First-principles data

1. bare Ru(10-10), MoOCl4 adsorbed, 0.92 nm² cell: RPBE//r2SCAN+rVV10 (remark: not checked against measurements; a bond of the adsorbed molecule is much longer than in the gas; its electronic state is in doubt; r2SCAN+rVV10's magnetism here may be an artefact) molecular adsorption energy, E(surface + molecule) − E(surface) − E(molecule) -3.62 eV
2. amorphous HfO2 with 6.7 OH/nm², reaction SiMe3(NHSiMe3) → SiMe3* + NHSiMe3* (with one of the surface's OH pulled off it and onto the Si, so that the unit has no bond to the surface; SiMe3(NHSiMe3) = hexamethyldisilazane), supercell area of 1.19 nm²: r2SCAN+rVV10 (remark: not checked against measurements; a product has no bond to the surface, and might desorb; one patch of a glass that a learned potential made) reaction energy from the separated reactants to the adsorbed products -0.89 eV
3. bare TiN(100), (ethylcyclopentadienyl)(pyrrolyl)ruthenium adsorbed on a full inhibitor layer of bis(dimethylamino)dimethylsilane (bound by SiMe2(NMe2)2 → SiC4H12N* + C2H6N*; 1.1 per nm²), 1.78 nm² cell: transition-state theory on rev-vdW-DF2//r2SCAN+rVV10 (remark: not checked against measurements; its electronic state is in doubt; with estimated vibrations) log10(k_des/s⁻¹) for molecular desorption at 150 °C 12.9
4. native oxide of molybdenum, modeled as amorphous MoO3 with 4.1 OH per nm², reaction O-H* + Mo(PhEt)2 → O-Mo(PhEt)(PhEt·H)* (Mo(PhEt)2 = bis(ethylbenzene)molybdenum), supercell area 1.46 nm², p_gas = 10 Pa: transition-state theory on optB88-vdW//r2SCAN+rVV10 (remark: r2SCAN+rVV10 missed its lab check on sticking probabilities; a higher saddle may lie on the way; a lower path may exist; one patch of a glass that a learned potential made; other bonds change too; with estimated vibrations) log k (base 10, k in s⁻¹) for the surface reaction from the adsorbed state at 250 °C -3.5
5. hydroxylated monoclinic ZrO2(-111), with 4.5 bridging OH per nm², carrying the product of O-H* + MoO2Br2 → O-MoO2Br* + HBr, reaction MoO2Br* + H2 → MoHO2* + HBr, supercell area 1.33 nm², p_gas = 10 Pa: transition-state theory on rev-vdW-DF2//r2SCAN+rVV10 (remark: not checked against measurements; the reference surface relaxed to a lower form) log10 of the rate constant of the reverse reaction in s⁻¹ at 250 °C 11.8, log10 γ (γ = reaction probability per collision) at 250 °C -17.3
6. amorphous SiO2 with 4.1 OH/nm², reaction O-[C5H10F3Si]* + HfCl4 → O-HfCl3* + [C5H10F3Si]Cl at a full inhibitor layer of (dimethylamino)dimethyl(3,3,3-trifluoropropyl)silane (bound by SiMe2(C2H4CF3)(NMe2) + H* → SiC5H10F3* + C2H7N; 2.1 per nm²), supercell area of 1.45 nm²: rev-vdW-DF2//r2SCAN+rVV10 (remark: not checked against measurements; one patch of a glass that a learned potential made; the slab has a lower form) ΔE‡ relative to the separated reactants 1.58 eV, activation barrier relative to the adsorbed state 1.99 eV, reaction energy from the separated reactants to the adsorbed products 0.02 eV, reaction energy from the separated reactants to the separated products 0.60 eV
7. bare Rh(111), reaction Ru(tmm)(CO)3 → C7H5O3Ru* + H* (by C-H scission; Ru(tmm)(CO)3 = tricarbonyl(trimethylenemethane)ruthenium) at a full inhibitor layer of aniline (bound by aniline → C6H6N* + ½ H2; 3.0 per nm²), 0.99 nm² cell: rev-vdW-DF2//r2SCAN+rVV10 (remark: not checked against measurements; its electronic state is in doubt; r2SCAN+rVV10's magnetism here may be an artefact) ΔE‡ relative to the separated reactants 1.35 eV, activation barrier relative to the adsorbed state 2.00 eV, transition-state destabilization by the inhibitor (positive if raised), inhibited minus uninhibited surface at their respective best sites 4.22 eV, reaction energy from the separated reactants to the adsorbed products 0.99 eV
8. bare Co(0001), trichloro(cyclopentadienyl)hafnium adsorbed, 0.84 nm² cell: optB88-vdW//r2SCAN+rVV10 (remark: not checked against measurements) molecular adsorption energy, E(surface + molecule) − E(surface) − E(molecule) -1.71 eV
9. dimerized Si(100)-(2×1) slab bearing one NH2 per dimer along one side of the row and one H per dimer along the other, reaction N-H* + Hf(MeCp)2Me(OMe) → N-Hf(MeCp)2(OMe)* + CH4 (Hf(MeCp)2Me(OMe) = methoxo(methyl)bis(methylcyclopentadienyl)hafnium), supercell area 1.18 nm², p_gas = 10 Pa: transition-state theory on rev-vdW-DF2//r2SCAN+rVV10 (remark: this method missed its lab check on sticking probabilities; crowded by its periodic images) log10 of the net rate per site in s⁻¹ at 150 °C, ignoring competing reactions -8.1, log10 of the net rate per site in s⁻¹ at 250 °C, ignoring competing reactions -7.4, log10 of the net rate per site in s⁻¹ at 350 °C, ignoring competing reactions -6.8, log10 of the net rate per site in s⁻¹ at 450 °C, ignoring competing reactions -6.4
10. β-Si3N4(0001) with 6.0 OH and 6.0 NH per nm², carrying the product of Ru(chd)(CO)3 → Ru(chd)(CO)2* + CO, H2 adsorbed, 1.50 nm² cell, gas at 10 Pa: transition-state theory on optB88-vdW//r2SCAN+rVV10 (remark: not checked against measurements; the reference surface relaxed to a lower form; the slab has a lower form) log10 of the equilibrium fractional coverage by the intact molecule at 250 °C, ignoring reactions -7.7
11. clean W(110) surface, reaction SiH3(NiPr2) → SiH2(NiPr2)* + H* (SiH3(NiPr2) = (diisopropylamino)silane) at a full inhibitor layer of butanethiol (bound by BuSH → C4H9S* + ½ H2; 6.1 per nm²), less one molecule per cell,, supercell area 1.48 nm², p_gas = 10 Pa: transition-state theory on rev-vdW-DF2//r2SCAN+rVV10 (remark: not checked against measurements; assumes that the H is carried off; from a constrained structure, not a true saddle; the reference layer relaxed to a lower form; the top may be a constrained point on the way into the layer; with estimated vibrations) log10 of the net rate per site in s⁻¹ at 150 °C, ignoring competing reactions -12.7, log10 of the net rate per site in s⁻¹ at 250 °C, ignoring competing reactions -10.6, log10 of the net rate per site in s⁻¹ at 350 °C, ignoring competing reactions -9.1
12. bare CoSi2(111), ending in a Si-Co-Si trilayer, reaction HfCl4 → HfCl3* + Cl* at a full inhibitor layer of butanethiol (bound by BuSH → C4H9S* + H*; 3.6 per nm²), 1.10 nm² cell: r2SCAN+rVV10 (remark: not checked against measurements) reaction energy from the separated reactants to the adsorbed products 0.14 eV
13. clean Cu(111) surface, H2O adsorbed on a full inhibitor layer of 1,2,4-triazole (bound by triazole → C2H2N3* + ½ H2; 5.4 per nm²), supercell area of 1.48 nm²: r2SCAN+rVV10 (remark: this method missed its lab check on layers' densities and losses; includes a rearrangement of the surface) molecular adsorption energy, E(surface + molecule) − E(surface) − E(molecule) -0.39 eV
14. bare amorphous Al2O3 substrate, reaction Ru(PhEt)(Et-chd) → Ru(PhEt)* + Et-chd (Ru(PhEt)(Et-chd) = (1-ethyl-1,4-cyclohexadiene)(ethylbenzene)ruthenium), supercell area 1.11 nm², p_gas = 10 Pa: transition-state theory on HSE06-D3(BJ)//r2SCAN+rVV10 (remark: r2SCAN+rVV10 missed its lab check on sticking probabilities; a higher saddle may lie on the way; a lower path may exist; crowded by its periodic images; one patch of a glass that a learned potential made; the saddle may be that of another motion) log10 of the rate constant of the reverse reaction in s⁻¹ at 250 °C 4.4, log10 γ (γ = reaction probability per collision) at 250 °C -2.7
15. amorphous Ta2O5 at an OH density of 4.7 per nm² on which Ru(cymene)(chd) has bound as O-Ru(cymene)(chd·H)* by taking H from a surface O-H*, reaction Ru(cymene)(chd·H)* + H2 → RuH(cymene)* + chd·H2, supercell area 1.27 nm², p_gas = 10 Pa: transition-state theory on optB88-vdW//r2SCAN+rVV10 (remark: not checked against measurements; a higher saddle may lie on the way; a lower path may exist; one patch of a glass that a learned potential made; other bonds change too; the saddle may be that of another motion; the slab has a lower form) log10 of the net rate per site in s⁻¹ at 150 °C, ignoring competing reactions -8.4, log10 of the net rate per site in s⁻¹ at 250 °C, ignoring competing reactions -6.1, log10 of the net rate per site in s⁻¹ at 350 °C, ignoring competing reactions -4.6, log10 of the net rate per site in s⁻¹ at 450 °C, ignoring competing reactions -3.5
16. w-CoO(0001) with a bridging OH density of 5.7 × 10¹⁴ cm⁻² (Co native oxide model), (1,3-cyclohexadiene)(p-cymene)ruthenium adsorbed, supercell area 1.40 nm², p_gas = 10 Pa: transition-state theory on rev-vdW-DF2//r2SCAN+rVV10 (remark: not checked against measurements; this method nearly closes the oxide's gap) log10 of the equilibrium fractional coverage by the intact molecule at 250 °C, ignoring reactions -6.3
17. clean C54-TiSi2(001) surface, (2,4-dimethylpentadienyl)(ethylcyclopentadienyl)ruthenium adsorbed, supercell area of 1.57 nm²: rev-vdW-DF2//r2SCAN+rVV10 (remark: not checked against measurements; its electronic state is in doubt; the adsorbed molecule has a nearly broken bond; the slab has a lower form) molecular adsorption energy, E(surface + molecule) − E(surface) − E(molecule) -2.65 eV
18. clean distorted cubic-phase TaN(100), reaction Ru(acac)3 → C15H20O6Ru* + H* (by C-H scission, on the surface's metal atoms; Ru(acac)3 = tris(acetylacetonato)ruthenium), supercell area of 1.54 nm²: optB88-vdW//r2SCAN+rVV10 (remark: r2SCAN+rVV10 missed its lab check on barriers; a structure isn't fully relaxed; crowded by its periodic images; its electronic state is in doubt; the ideal slab's distortion is peculiar to this cell) ΔE‡ relative to the separated reactants -5.79 eV
19. Ge(100)-(2×1), with one H on each dimer atom, reaction Ge-H* + B2H6 → Ge-B2H5* + H2, 1.28 nm² cell, gas at 10 Pa: transition-state theory on rev-vdW-DF2//r2SCAN+rVV10 (remark: not checked against measurements; other bonds change too) log10 of the desorption rate constant of the gaseous product in s⁻¹ at 250 °C 12.4
20. amorphous WO3 surface bearing 4.1 OH groups per square nanometer, a model of the native oxide on W metal, MoCl5 adsorbed on a full inhibitor layer of ethanol (bound by EtOH + OH* → C2H5O* + H2O; 3.4 per nm²), less one molecule per cell,, supercell area of 1.46 nm²: HSE06-D3(BJ)//r2SCAN+rVV10 (remark: not checked against measurements; one patch of a glass that a learned potential made) molecular adsorption energy, E(surface + molecule) − E(surface) − E(molecule) -1.14 eV
21. amorphous TiO2 with 4.1 OH per nm², carrying the product of O-H* + MoOCl4 → O-MoOCl3* + HCl, reaction MoOCl3* + H2 → MoHCl3(OH)*, 1.46 nm² cell, gas at 10 Pa: transition-state theory on optB88-vdW//r2SCAN+rVV10 (remark: not checked against measurements; one patch of a glass that a learned potential made; the product can fall back, so it assumes a further step that takes 1 s; with estimated vibrations) log10 of the net rate per site in s⁻¹ at 150 °C, ignoring competing reactions -19.0, log10 of the net rate per site in s⁻¹ at 250 °C, ignoring competing reactions -17.3, log10 of the net rate per site in s⁻¹ at 350 °C, ignoring competing reactions -16.2, log10 of the net rate per site in s⁻¹ at 450 °C, ignoring competing reactions -15.3